Simulation summary

Task: estimate the DFT-PBEsol result for rhombohedral ZnCdSe2 (11-20) (space group R3m) (slab thickness = 6.2 Å).
Answer: electron affinity 4.0 eV

Task: estimate the DFT-PBE result for monoclinic LuYLa2O6 (0 1 0) (space group Cm) (slab thickness = 5.7 Å).
Answer: electron affinity 1.4 eV